Simulation summary

At the r2SCAN meta-GGA level, HfTe (P6̄m2) shows a plasma frequency of 0.92 eV, a rms Fermi velocity of 2.90 ×10⁵ m/s, a resistivity times mean free path of 206 ×10⁻¹⁶ Ω m², a lowest plasma frequency of 0.85 eV, a highest plasma frequency of 1.05 eV and a resistivity times mean free path along best axis of 187 ×10⁻¹⁶ Ω m². According to r2SCAN+U, Cr(SO4)F (C2/c) has an elastic constant (C11) of 246 GPa, an elastic constant (C12) of 34.7 GPa, an elastic constant (C13) of 85.1 GPa, an elastic constant (C22) of 74.9 GPa, an elastic constant (C23) of 25.3 GPa and an elastic constant (C33) of 171 GPa. According to HSE06 hybrid DFT, MgP2 (Cmce) has a calculated band gap of 1.3 eV. At the r2SCAN meta-GGA level, Rh₅Pt (P4/mmm) shows a volume of 14 Å³/atom. At the r2SCAN meta-GGA level, Sr₂Cu₄AlSi (P3̄m1) shows a states at the Fermi level of 0.34 per eV per atom. At the r2SCAN+rVV10 level, La₆P₂Te₃S (C2/m) shows a calculated band gap with spin-orbit coupling of 0.00 eV. At the r2SCAN meta-GGA level, TiFe₂Pt₈ (C2/m) shows a states at Fermi level with spin-orbit coupling of 0.73 per eV per atom and a cohesive energy with spin-orbit coupling of 5.46 eV/atom. According to r2SCAN meta-GGA, ScRhIrSn (I4̄m2) has a field gradient Vzz (Sn) of 0.92 ×10²¹ V/m² and a field gradient's asymmetry (Sn) of 0.00.